When a tetragonal KNbO₃(001) thin film (space group P4mm) with silver (001) top and bottom electrodes shorted together (16 cation planes thick, ending in NbO2 below and KO above, fcc Ag strained to fit the film, abrupt single-domain model, polarized toward the top interface, reached by spontaneous reversal from the opposite polarity, planes counted from the interface that the polarization points away from) is calculated with r²SCAN+rVV10 (remark: not checked against measurements), the out-of-plane polar off-centering of cations relative to anions in cation plane 1 is 0.25 Å, the out-of-plane polar off-centering of cations relative to anions in cation plane 2 is 0.17 Å, the out-of-plane polar off-centering of cations relative to anions in cation plane 3 is 0.22 Å, the out-of-plane polar off-centering of cations relative to anions in cation plane 4 is 0.15 Å, the out-of-plane polar off-centering of cations relative to anions in cation plane 5 is 0.20 Å and the out-of-plane polar off-centering of cations relative to anions in cation plane 6 is 0.15 Å.
We ran r²SCAN+rVV10 on the W(110)/wz-AlN(0001)/W(110) heterostructure under short-circuit conditions (8 cation planes thick, bcc W strained to fit the film, abrupt single-domain model, polarized from bottom to top, with one N moved from the film's outermost layer into the electrode at the top interface, one per 42 Å², neutral cell, planes counted from the interface that the polarization points away from) (remark: not checked against measurements) and found that its out-of-plane polar off-centering of cations relative to anions in cation plane 1 is 0.58 Å, its out-of-plane polar off-centering of cations relative to anions in cation plane 2 is 0.58 Å, its out-of-plane polar off-centering of cations relative to anions in cation plane 3 is 0.58 Å, its out-of-plane polar off-centering of cations relative to anions in cation plane 4 is 0.58 Å, its out-of-plane polar off-centering of cations relative to anions in cation plane 5 is 0.59 Å and its out-of-plane polar off-centering of cations relative to anions in cation plane 6 is 0.59 Å.
When the Pt(111)/wz-ZnO(0001)/Pt(111) heterostructure under short-circuit conditions (sharp-interface monodomain model, 8 cation planes numbered from tail to head of P, Pt (fcc, Fm-3m) strained to the film's in-plane cell) is calculated with r²SCAN+rVV10 (remark: not checked against measurements), the out-of-plane polar off-centering of cations relative to anions in cation plane 1 is 0.59 Å, the out-of-plane polar off-centering of cations relative to anions in cation plane 2 is 0.63 Å, the out-of-plane polar off-centering of cations relative to anions in cation plane 3 is 0.64 Å, the out-of-plane polar off-centering of cations relative to anions in cation plane 4 is 0.64 Å, the out-of-plane polar off-centering of cations relative to anions in cation plane 5 is 0.64 Å and the out-of-plane polar off-centering of cations relative to anions in cation plane 6 is 0.64 Å.
When the short-circuited HfN(111)/wz-GaN(0001)/HfN(111) heterostructure with each electrode terminated by its Hf plane (8 cation planes thick, rock-salt HfN strained to fit the film, single domain, planes counted from the interface that the polarization points away from) is calculated with r²SCAN+rVV10 (remark: not checked against measurements; an interface reacted), the out-of-plane polar off-centering of cations relative to anions in cation plane 1 is 2.07 Å, the out-of-plane polar off-centering of cations relative to anions in cation plane 2 is 0.60 Å, the out-of-plane polar off-centering of cations relative to anions in cation plane 3 is 0.62 Å, the out-of-plane polar off-centering of cations relative to anions in cation plane 4 is 0.62 Å, the out-of-plane polar off-centering of cations relative to anions in cation plane 5 is 0.62 Å and the out-of-plane polar off-centering of cations relative to anions in cation plane 6 is 0.62 Å.
We ran r²SCAN+rVV10 on the short-circuited TiN(111)/wz-AlN(0001)/TiN(111) heterostructure with each electrode terminated by its Ti plane (16 cation layers thick, TiN (NaCl structure) strained to the film's in-plane lattice, single-domain state, abrupt interfaces, layer 1 on the negative bound-charge side) (remark: not checked against measurements) and found that its out-of-plane polar off-centering of cations relative to anions in cation plane 1 is 0.58 Å, its out-of-plane polar off-centering of cations relative to anions in cation plane 2 is 0.59 Å, its out-of-plane polar off-centering of cations relative to anions in cation plane 3 is 0.59 Å, its out-of-plane polar off-centering of cations relative to anions in cation plane 4 is 0.59 Å, its out-of-plane polar off-centering of cations relative to anions in cation plane 5 is 0.59 Å and its out-of-plane polar off-centering of cations relative to anions in cation plane 6 is 0.59 Å.
We ran r²SCAN+rVV10 on a tetragonal PbTiO₃(001) film (space group P4mm) between two short-circuited RuO₂-terminated SrRuO₃(001) electrodes (17 cation planes thick, ending in PbO, cubic perovskite SrRuO3 strained to fit the film, abrupt single-domain model, with Sr in place of all the outermost cations at its top interface, polarized toward the top interface, planes counted from the interface that the polarization points away from) (remark: not checked against measurements) and found that its out-of-plane polar off-centering of cations relative to anions in cation plane 1 is 0.23 Å, its out-of-plane polar off-centering of cations relative to anions in cation plane 2 is 0.17 Å, its out-of-plane polar off-centering of cations relative to anions in cation plane 3 is 0.24 Å, its out-of-plane polar off-centering of cations relative to anions in cation plane 4 is 0.19 Å, its out-of-plane polar off-centering of cations relative to anions in cation plane 5 is 0.23 Å and its out-of-plane polar off-centering of cations relative to anions in cation plane 6 is 0.19 Å.
When the W(110)/wz-Al₀.₇₅Sc₀.₂₅N(0001)/W(110) heterostructure under short-circuit conditions (8 cation planes thick, ordered alloy with zigzag chains of the rarer cation, bcc W strained to fit the film, abrupt single-domain model, planes counted from the interface that the polarization points away from) is calculated with r²SCAN+rVV10 (remark: not checked against measurements; the electrode is strained by up to 6.7%), the out-of-plane polar off-centering of cations relative to anions in cation plane 1 is 0.57 Å, the out-of-plane polar off-centering of cations relative to anions in cation plane 2 is 0.57 Å, the out-of-plane polar off-centering of cations relative to anions in cation plane 3 is 0.57 Å, the out-of-plane polar off-centering of cations relative to anions in cation plane 4 is 0.57 Å, the out-of-plane polar off-centering of cations relative to anions in cation plane 5 is 0.57 Å and the out-of-plane polar off-centering of cations relative to anions in cation plane 6 is 0.57 Å.
We ran r²SCAN+rVV10 on a shorted capacitor of wurtzite ZnO (0001) between Nb-ended NbN(111) electrodes (8 cation planes thick, rock-salt NbN strained to fit the film, single domain, planes counted from the interface that the polarization points away from) (remark: not checked against measurements; an interface reacted) and found that its out-of-plane polar off-centering of cations relative to anions in cation plane 1 is 0.66 Å, its out-of-plane polar off-centering of cations relative to anions in cation plane 2 is 0.67 Å, its out-of-plane polar off-centering of cations relative to anions in cation plane 3 is 0.66 Å, its out-of-plane polar off-centering of cations relative to anions in cation plane 4 is 0.65 Å, its out-of-plane polar off-centering of cations relative to anions in cation plane 5 is 0.64 Å and its out-of-plane polar off-centering of cations relative to anions in cation plane 6 is 0.64 Å.
We ran r²SCAN+rVV10 on a tetragonal BaTiO₃(001) thin film (space group P4mm) with silver (001) top and bottom electrodes shorted together (17 cation planes thick, ending in BaO, fcc Ag strained to fit the film, abrupt single-domain model, planes counted from the interface that the polarization points away from) (remark: not checked against measurements) and found that its out-of-plane polar off-centering of cations relative to anions in cation plane 1 is 0.17 Å, its out-of-plane polar off-centering of cations relative to anions in cation plane 2 is 0.05 Å, its out-of-plane polar off-centering of cations relative to anions in cation plane 3 is 0.10 Å, its out-of-plane polar off-centering of cations relative to anions in cation plane 4 is 0.09 Å, its out-of-plane polar off-centering of cations relative to anions in cation plane 5 is 0.08 Å and its out-of-plane polar off-centering of cations relative to anions in cation plane 6 is 0.09 Å.
When a shorted capacitor of wurtzite Al0.67Sc0.33N (0001) between N-ended ZrN(111) electrodes (8 cation planes thick, ordered alloy with zigzag chains of the rarer cation, rock-salt ZrN strained to fit the film, abrupt single-domain model, planes counted from the interface that the polarization points away from) is calculated with r²SCAN+rVV10 (remark: not checked against measurements; an electrode reconstructed), the out-of-plane polar off-centering of cations relative to anions in cation plane 1 is 0.47 Å, the out-of-plane polar off-centering of cations relative to anions in cation plane 2 is 0.48 Å, the out-of-plane polar off-centering of cations relative to anions in cation plane 3 is 0.48 Å, the out-of-plane polar off-centering of cations relative to anions in cation plane 4 is 0.48 Å, the out-of-plane polar off-centering of cations relative to anions in cation plane 5 is 0.48 Å and the out-of-plane polar off-centering of cations relative to anions in cation plane 6 is 0.48 Å.
When a tetragonal KNbO₃(001) thin film (space group P4mm) with platinum (001) top and bottom electrodes shorted together (17 cation planes thick, ending in NbO2, fcc Pt strained to fit the film, abrupt single-domain model, planes counted from the interface that the polarization points away from) is calculated with r²SCAN+rVV10 (remark: not checked against measurements), the out-of-plane polar off-centering of cations relative to anions in cation plane 1 is 0.01 Å, the out-of-plane polar off-centering of cations relative to anions in cation plane 2 is 0.11 Å, the out-of-plane polar off-centering of cations relative to anions in cation plane 3 is 0.13 Å, the out-of-plane polar off-centering of cations relative to anions in cation plane 4 is 0.08 Å, the out-of-plane polar off-centering of cations relative to anions in cation plane 5 is 0.13 Å and the out-of-plane polar off-centering of cations relative to anions in cation plane 6 is 0.08 Å.
When a tetragonal BaTiO₃(001) thin film (space group P4mm) with chromium (001) top and bottom electrodes shorted together (16 cation planes thick, ending in TiO2 below and BaO above, bcc Cr strained to fit the film, single domain, polarized away from the top interface, planes counted from the interface that the polarization points away from) is calculated with r²SCAN+rVV10 (remark: not checked against measurements; an interface reacted), the out-of-plane polar off-centering of cations relative to anions in cation plane 1 is 0.61 Å, the out-of-plane polar off-centering of cations relative to anions in cation plane 2 is 0.27 Å, the out-of-plane polar off-centering of cations relative to anions in cation plane 3 is 0.21 Å, the out-of-plane polar off-centering of cations relative to anions in cation plane 4 is 0.20 Å, the out-of-plane polar off-centering of cations relative to anions in cation plane 5 is 0.16 Å and the out-of-plane polar off-centering of cations relative to anions in cation plane 6 is 0.17 Å.
When the short-circuited ZrN(111)/wz-GaN(0001)/ZrN(111) heterostructure with each electrode terminated by its N plane (8 cation layers thick, ZrN (NaCl structure) strained to the film's in-plane lattice, single-domain state, abrupt interfaces, layer 1 on the negative bound-charge side) is calculated with r²SCAN+rVV10 (remark: not checked against measurements), the out-of-plane polar off-centering of cations relative to anions in cation plane 1 is 0.64 Å, the out-of-plane polar off-centering of cations relative to anions in cation plane 2 is 0.66 Å, the out-of-plane polar off-centering of cations relative to anions in cation plane 3 is 0.65 Å, the out-of-plane polar off-centering of cations relative to anions in cation plane 4 is 0.65 Å, the out-of-plane polar off-centering of cations relative to anions in cation plane 5 is 0.65 Å and the out-of-plane polar off-centering of cations relative to anions in cation plane 6 is 0.65 Å.
When a shorted capacitor of tetragonal (P4mm) PbTiO3 (001) between V(001) electrodes (17 cation planes thick, ending in PbO, bcc V strained to fit the film, abrupt single-domain model, planes counted from the interface that the polarization points away from) is calculated with r²SCAN+rVV10 (remark: not checked against measurements; the electrode is strained by up to 7.9%), the out-of-plane polar off-centering of cations relative to anions in cation plane 1 is 0.49 Å, the out-of-plane polar off-centering of cations relative to anions in cation plane 2 is 0.36 Å, the out-of-plane polar off-centering of cations relative to anions in cation plane 3 is 0.52 Å, the out-of-plane polar off-centering of cations relative to anions in cation plane 4 is 0.36 Å, the out-of-plane polar off-centering of cations relative to anions in cation plane 5 is 0.51 Å and the out-of-plane polar off-centering of cations relative to anions in cation plane 6 is 0.36 Å.
When the Ir(111)/wz-ZnO(0001)/Ir(111) heterostructure under short-circuit conditions (sharp-interface monodomain model, 8 cation planes numbered from tail to head of P, Ir (fcc, Fm-3m) strained to the film's in-plane cell) is calculated with r²SCAN+rVV10 (remark: not checked against measurements), the out-of-plane polar off-centering of cations relative to anions in cation plane 1 is 0.62 Å, the out-of-plane polar off-centering of cations relative to anions in cation plane 2 is 0.64 Å, the out-of-plane polar off-centering of cations relative to anions in cation plane 3 is 0.65 Å, the out-of-plane polar off-centering of cations relative to anions in cation plane 4 is 0.65 Å, the out-of-plane polar off-centering of cations relative to anions in cation plane 5 is 0.65 Å and the out-of-plane polar off-centering of cations relative to anions in cation plane 6 is 0.65 Å.
When a tetragonal BaTiO₃(001) thin film (space group P4mm) with platinum (001) top and bottom electrodes shorted together (9 cation planes thick, ending in TiO2, fcc Pt strained to fit the film, abrupt single-domain model, polarity named as it started, planes counted from the interface that the polarization points away from) is calculated with r²SCAN+rVV10 (remark: not checked against measurements; the film lost most of its polarization as it relaxed), the out-of-plane polar off-centering of cations relative to anions in cation plane 1 is -0.05 Å, the out-of-plane polar off-centering of cations relative to anions in cation plane 2 is 0.01 Å, the out-of-plane polar off-centering of cations relative to anions in cation plane 3 is 0.01 Å, the out-of-plane polar off-centering of cations relative to anions in cation plane 4 is 0.01 Å, the out-of-plane polar off-centering of cations relative to anions in cation plane 5 is 0.01 Å and the out-of-plane polar off-centering of cations relative to anions in cation plane 6 is 0.00 Å.
We ran r²SCAN+rVV10 on a wurtzite-phase Al₀.₆₇Sc₀.₃₃N (0001) layer between two grounded Hf (0001) contacts (8 cation planes thick, ordered alloy with zigzag chains of the rarer cation, hcp Hf strained to fit the film, single domain, planes counted from the interface that the polarization points away from) (remark: not checked against measurements; an interface reacted) and found that its out-of-plane polar off-centering of cations relative to anions in cation plane 1 is 1.69 Å, its out-of-plane polar off-centering of cations relative to anions in cation plane 2 is 0.53 Å, its out-of-plane polar off-centering of cations relative to anions in cation plane 3 is 0.51 Å, its out-of-plane polar off-centering of cations relative to anions in cation plane 4 is 0.52 Å, its out-of-plane polar off-centering of cations relative to anions in cation plane 5 is 0.52 Å and its out-of-plane polar off-centering of cations relative to anions in cation plane 6 is 0.51 Å.
We ran r²SCAN+rVV10 on t-BaTiO₃(001) (space group P4mm) between Ni-terminated NiAl(001) electrodes in short circuit (17 cation layers, TiO₂-terminated, CsCl-type NiAl strained to match the film, abrupt interfaces, single domain, layers numbered from the interface the polarization points away from) (remark: not checked against measurements) and found that its out-of-plane polar off-centering of cations relative to anions in cation plane 1 is 0.11 Å, its out-of-plane polar off-centering of cations relative to anions in cation plane 2 is 0.08 Å, its out-of-plane polar off-centering of cations relative to anions in cation plane 3 is 0.12 Å, its out-of-plane polar off-centering of cations relative to anions in cation plane 4 is 0.10 Å, its out-of-plane polar off-centering of cations relative to anions in cation plane 5 is 0.12 Å and its out-of-plane polar off-centering of cations relative to anions in cation plane 6 is 0.10 Å.
We ran r²SCAN+rVV10 on a tetragonal BaTiO₃(001) film (space group P4mm) between two short-circuited RuO₂-terminated SrRuO₃(001) electrodes (17 cation planes thick, ending in BaO, cubic perovskite SrRuO3 strained to fit the film, abrupt single-domain model, with La in place of all the outermost cations at its top interface, polarized away from the top interface, planes counted from the interface that the polarization points away from) (remark: not checked against measurements) and found that its out-of-plane polar off-centering of cations relative to anions in cation plane 1 is -0.09 Å, its out-of-plane polar off-centering of cations relative to anions in cation plane 2 is 0.14 Å, its out-of-plane polar off-centering of cations relative to anions in cation plane 3 is 0.13 Å, its out-of-plane polar off-centering of cations relative to anions in cation plane 4 is 0.12 Å, its out-of-plane polar off-centering of cations relative to anions in cation plane 5 is 0.12 Å and its out-of-plane polar off-centering of cations relative to anions in cation plane 6 is 0.13 Å.
When the short-circuited TaN(111)/wz-Zn₀.₆₇Mg₀.₃₃O(0001)/TaN(111) heterostructure with each electrode terminated by its N plane (single-domain ordered alloy film of 8 cation planes, less abundant cation in zigzag chains, atomically sharp contacts to rock-salt TaN strained to the film, first plane at the interface P points away from) is calculated with r²SCAN+rVV10 (remark: not checked against measurements; an electrode reconstructed), the out-of-plane polar off-centering of cations relative to anions in cation plane 1 is 0.56 Å, the out-of-plane polar off-centering of cations relative to anions in cation plane 2 is 0.62 Å, the out-of-plane polar off-centering of cations relative to anions in cation plane 3 is 0.62 Å, the out-of-plane polar off-centering of cations relative to anions in cation plane 4 is 0.62 Å, the out-of-plane polar off-centering of cations relative to anions in cation plane 5 is 0.62 Å and the out-of-plane polar off-centering of cations relative to anions in cation plane 6 is 0.62 Å.
When a tetragonal BaTiO₃(001) thin film (space group P4mm) with gold (001) top and bottom electrodes shorted together (16 cation planes thick, ending in TiO2 below and BaO above, fcc Au strained to fit the film, abrupt single-domain model, polarized toward the top interface, reached by spontaneous reversal from the opposite polarity, planes counted from the interface that the polarization points away from) is calculated with r²SCAN+rVV10 (remark: not checked against measurements), the out-of-plane polar off-centering of cations relative to anions in cation plane 1 is 0.13 Å, the out-of-plane polar off-centering of cations relative to anions in cation plane 2 is 0.09 Å, the out-of-plane polar off-centering of cations relative to anions in cation plane 3 is 0.15 Å, the out-of-plane polar off-centering of cations relative to anions in cation plane 4 is 0.13 Å, the out-of-plane polar off-centering of cations relative to anions in cation plane 5 is 0.15 Å and the out-of-plane polar off-centering of cations relative to anions in cation plane 6 is 0.13 Å.
We ran r²SCAN+rVV10 on a shorted capacitor of tetragonal (P4mm) PbTiO3 (001) between Co-ended CoAl(001) electrodes (17 cation planes thick, ending in PbO, CsCl-type CoAl strained to fit the film, abrupt single-domain model, planes counted from the interface that the polarization points away from) (remark: not checked against measurements) and found that its out-of-plane polar off-centering of cations relative to anions in cation plane 1 is 0.46 Å, its out-of-plane polar off-centering of cations relative to anions in cation plane 2 is 0.26 Å, its out-of-plane polar off-centering of cations relative to anions in cation plane 3 is 0.43 Å, its out-of-plane polar off-centering of cations relative to anions in cation plane 4 is 0.30 Å, its out-of-plane polar off-centering of cations relative to anions in cation plane 5 is 0.41 Å and its out-of-plane polar off-centering of cations relative to anions in cation plane 6 is 0.31 Å.
We ran r²SCAN+rVV10 on a shorted capacitor of wurtzite AlN (0001) between Mo(111) electrodes (8 cation planes thick, bcc Mo strained to fit the film, abrupt single-domain model, planes counted from the interface that the polarization points away from) (remark: not checked against measurements; an electrode reconstructed) and found that its out-of-plane polar off-centering of cations relative to anions in cation plane 1 is 0.58 Å, its out-of-plane polar off-centering of cations relative to anions in cation plane 2 is 0.58 Å, its out-of-plane polar off-centering of cations relative to anions in cation plane 3 is 0.59 Å, its out-of-plane polar off-centering of cations relative to anions in cation plane 4 is 0.59 Å, its out-of-plane polar off-centering of cations relative to anions in cation plane 5 is 0.59 Å and its out-of-plane polar off-centering of cations relative to anions in cation plane 6 is 0.59 Å.
We ran r²SCAN+rVV10 on a tetragonal PbTiO₃(001) thin film (space group P4mm) with platinum (001) top and bottom electrodes shorted together (16 cation planes thick, ending in TiO2 below and PbO above, fcc Pt strained to fit the film, abrupt single-domain model, polarized away from the top interface, planes counted from the interface that the polarization points away from) (remark: not checked against measurements) and found that its out-of-plane polar off-centering of cations relative to anions in cation plane 1 is 0.41 Å, its out-of-plane polar off-centering of cations relative to anions in cation plane 2 is 0.25 Å, its out-of-plane polar off-centering of cations relative to anions in cation plane 3 is 0.34 Å, its out-of-plane polar off-centering of cations relative to anions in cation plane 4 is 0.27 Å, its out-of-plane polar off-centering of cations relative to anions in cation plane 5 is 0.34 Å and its out-of-plane polar off-centering of cations relative to anions in cation plane 6 is 0.27 Å.
We ran r²SCAN+rVV10 on a Pca2_1 HfO₂(111) ferroelectric capacitor with Ir(111) electrodes under short-circuit boundary conditions (6 cation planes thick, fcc Ir strained to fit the film, abrupt single-domain model, polarization counted from cubic fluorite, planes counted from the interface that the polarization points away from) (remark: not checked against measurements) and found that its out-of-plane polar off-centering of cations relative to anions in cation plane 1 is 0.13 Å, its out-of-plane polar off-centering of cations relative to anions in cation plane 2 is 0.18 Å, its out-of-plane polar off-centering of cations relative to anions in cation plane 3 is 0.17 Å, its out-of-plane polar off-centering of cations relative to anions in cation plane 4 is 0.17 Å, its out-of-plane polar off-centering of cations relative to anions in cation plane 5 is 0.17 Å and its out-of-plane polar off-centering of cations relative to anions in cation plane 6 is 0.23 Å.
We ran r²SCAN+rVV10 on a shorted capacitor of wurtzite Al0.67Sc0.33N (0001) between Ti-ended TiN(111) electrodes (8 cation planes thick, ordered alloy with zigzag chains of the rarer cation, rock-salt TiN strained to fit the film, abrupt single-domain model, with 1/3 N removed for each outermost cation at its top interface, polarized toward the top interface, planes counted from the interface that the polarization points away from) (remark: not checked against measurements; the electrode is strained by up to 5.6%) and found that its out-of-plane polar off-centering of cations relative to anions in cation plane 1 is 0.61 Å, its out-of-plane polar off-centering of cations relative to anions in cation plane 2 is 0.50 Å, its out-of-plane polar off-centering of cations relative to anions in cation plane 3 is 0.50 Å, its out-of-plane polar off-centering of cations relative to anions in cation plane 4 is 0.51 Å, its out-of-plane polar off-centering of cations relative to anions in cation plane 5 is 0.51 Å and its out-of-plane polar off-centering of cations relative to anions in cation plane 6 is 0.50 Å.
When a tetragonal PbTiO₃(001) thin film (space group P4mm) with iridium (001) top and bottom electrodes shorted together (17 cation planes thick, ending in PbO, fcc Ir strained to fit the film, abrupt single-domain model, planes counted from the interface that the polarization points away from) is calculated with r²SCAN+rVV10 (remark: not checked against measurements), the out-of-plane polar off-centering of cations relative to anions in cation plane 1 is 0.57 Å, the out-of-plane polar off-centering of cations relative to anions in cation plane 2 is 0.34 Å, the out-of-plane polar off-centering of cations relative to anions in cation plane 3 is 0.50 Å, the out-of-plane polar off-centering of cations relative to anions in cation plane 4 is 0.36 Å, the out-of-plane polar off-centering of cations relative to anions in cation plane 5 is 0.50 Å and the out-of-plane polar off-centering of cations relative to anions in cation plane 6 is 0.36 Å.
We ran r²SCAN+rVV10 on the short-circuited TaN(111)/wz-GaN(0001)/TaN(111) heterostructure with each electrode terminated by its Ta plane (8 cation planes thick, rock-salt TaN strained to fit the film, single domain, planes counted from the interface that the polarization points away from) (remark: not checked against measurements; an interface reacted) and found that its out-of-plane polar off-centering of cations relative to anions in cation plane 1 is 0.62 Å, its out-of-plane polar off-centering of cations relative to anions in cation plane 2 is 0.63 Å, its out-of-plane polar off-centering of cations relative to anions in cation plane 3 is 0.63 Å, its out-of-plane polar off-centering of cations relative to anions in cation plane 4 is 0.63 Å, its out-of-plane polar off-centering of cations relative to anions in cation plane 5 is 0.63 Å and its out-of-plane polar off-centering of cations relative to anions in cation plane 6 is 0.63 Å.
We ran r²SCAN+rVV10 on a shorted capacitor of polar (Pca21) Hf0.5Zr0.5O2 (111) between Pt(111) electrodes (6 cation planes thick, ordered alloy, fcc Pt strained to fit the film, abrupt single-domain model, polarization counted from cubic fluorite, polarized from bottom to top, with one O vacancy in the outermost layer at the top interface, one per 45 Å², neutral cell, planes counted from the interface that the polarization points away from) (remark: not checked against measurements; an electrode reconstructed) and found that its out-of-plane polar off-centering of cations relative to anions in cation plane 1 is 0.12 Å, its out-of-plane polar off-centering of cations relative to anions in cation plane 2 is 0.17 Å, its out-of-plane polar off-centering of cations relative to anions in cation plane 3 is 0.16 Å, its out-of-plane polar off-centering of cations relative to anions in cation plane 4 is 0.16 Å, its out-of-plane polar off-centering of cations relative to anions in cation plane 5 is 0.16 Å and its out-of-plane polar off-centering of cations relative to anions in cation plane 6 is 0.23 Å.
We ran r²SCAN+rVV10 on a shorted capacitor of wurtzite Al0.67Sc0.33N (0001) between Ta(111) electrodes (8 cation planes thick, ordered alloy with zigzag chains of the rarer cation, bcc Ta strained to fit the film, single domain, planes counted from the interface that the polarization points away from) (remark: not checked against measurements; the electrode is strained by up to 5.3%; an electrode reconstructed; an interface reacted) and found that its out-of-plane polar off-centering of cations relative to anions in cation plane 1 is 0.48 Å, its out-of-plane polar off-centering of cations relative to anions in cation plane 2 is 0.48 Å, its out-of-plane polar off-centering of cations relative to anions in cation plane 3 is 0.48 Å, its out-of-plane polar off-centering of cations relative to anions in cation plane 4 is 0.48 Å, its out-of-plane polar off-centering of cations relative to anions in cation plane 5 is 0.49 Å and its out-of-plane polar off-centering of cations relative to anions in cation plane 6 is 0.49 Å.
When a shorted capacitor of wurtzite AlN (0001) between Hf-ended HfN(111) electrodes (8 cation planes thick, rock-salt HfN strained to fit the film, abrupt single-domain model, planes counted from the interface that the polarization points away from) is calculated with r²SCAN+rVV10 (remark: not checked against measurements), the out-of-plane polar off-centering of cations relative to anions in cation plane 1 is 0.64 Å, the out-of-plane polar off-centering of cations relative to anions in cation plane 2 is 0.61 Å, the out-of-plane polar off-centering of cations relative to anions in cation plane 3 is 0.61 Å, the out-of-plane polar off-centering of cations relative to anions in cation plane 4 is 0.61 Å, the out-of-plane polar off-centering of cations relative to anions in cation plane 5 is 0.61 Å and the out-of-plane polar off-centering of cations relative to anions in cation plane 6 is 0.61 Å.
When a zero-bias junction of FE HfO₂(111) (Pca2_1) with N-terminated MoN(0001) on both sides (6-cation-layer film, MoN (NiAs structure) strained to the film lattice, abrupt monodomain model, polarization referenced to the cubic fluorite phase and pointing from the first layer to the last) is calculated with r²SCAN+rVV10 (remark: not checked against measurements; the electrode is strained by up to 5.9%; an electrode reconstructed), the out-of-plane polar off-centering of cations relative to anions in cation plane 1 is 0.07 Å, the out-of-plane polar off-centering of cations relative to anions in cation plane 2 is 0.14 Å, the out-of-plane polar off-centering of cations relative to anions in cation plane 3 is 0.15 Å, the out-of-plane polar off-centering of cations relative to anions in cation plane 4 is 0.15 Å, the out-of-plane polar off-centering of cations relative to anions in cation plane 5 is 0.15 Å and the out-of-plane polar off-centering of cations relative to anions in cation plane 6 is 0.24 Å.